DFT results

According to LAK ΔSCF on r2SCAN geometries, an O atom (neighbours Zn at 1.94 Å (which has 4 O), Zn at 1.95 Å (4 O), In at 2.11 Å (5 O), Zn at 2.33 Å (5 O)) in a-InGaZnO4 (defect-free quenched configuration #1) (remark: not checked against measurements; a learned potential made the glass) has an O 1s binding energy relative to the average for oxygen in the defect-free film of 0.09 eV.